Computed values

| compound | case | method | remark | spin splitting of the conduction band edge (minority minus majority) [eV] |
|---|---|---|---|---|
| cubic BN (F-43m) with Mg on 3.12% of the B sites (2.7×10²¹ cm⁻³) | periodic array of neutral dopants, at the undoped r2SCAN lattice, no spin-orbit coupling | HSE06 on r2SCAN geometries | not checked against measurements; unreliable, as the coarse k-mesh may polarize the carriers falsely; its carriers are neither clearly free nor bound | 0.006 |